{"compound": "CuAl5 intermetallic", "space_group": "Pmmm, #47", "system": "(1 1 0) surface plane, d_slab = 4.5 Å", "method": "DFT-PBEsol", "work function φ [eV]": 4.33}
{"compound": "hafnium tantalum vanadium carbide Hf2Ta3VC6", "space_group": "C2/m, #12", "system": "(1 0 0) surface plane, d_slab = 9.4 Å", "method": "DFT-HSE06", "work function φ [eV]": 3.49}
{"compound": "AuAg4 intermetallic", "space_group": "R-3m, #166", "system": "(10-11) surface plane, d_slab = 9.9 Å", "method": "vdW-DF-C09", "work function φ [eV]": 4.38}
{"compound": "ZrPdNiSn intermetallic", "space_group": "F-43m, #216", "system": "(1 1 0) surface plane, d_slab = 4.5 Å", "method": "DFT-r2SCAN", "work function φ [eV]": 4.16}